Tl₂S₂Te (110) surface in Cmc2₁, 11.9 Å film
functional: mTASK
conduction band minimum below the vacuum level: 2.2 eV

Mn4IrCoSi2 in P-4m2
functional: PBEsol+DMFT
largest persistent d-electron local moment in the paramagnet: 2.764 Bohr magnetons
max. d-shell μ_inst: 3.087 Bohr magnetons

BaSr₄Ca in P4/mmm
functional: HSEsol
calculated E_gap: 0.0 eV

CoI₃ in C2/m, freestanding sheet, 1 layer
functional: rVV10
ionization potential: 5.6 eV